First-principles data

| Compound | Case | Functional | Remark | Result |
|---|---|---|---|---|
| initially clean Mo(110) after adsorption of 7.2 Cl atoms per nm² | reaction Cl(g) → Cl(surface), 0.84 nm² surface cell | r²SCAN+rVV10 | this method missed its lab check | average reaction energy from zero to this coverage -4.45 eV |
| MoI adsorbed on the Si-terminated Mo$_{5}$Si$_{3}$(110) surface | - | rev-vdW-DF2 | - | q$_{ads}$ (Bader) -0.20 e; ΔWF on adsorption, 1.01 nm² per adsorbate -0.46 eV; highest harmonic vibrational frequency of the adsorbate 216 cm⁻¹ |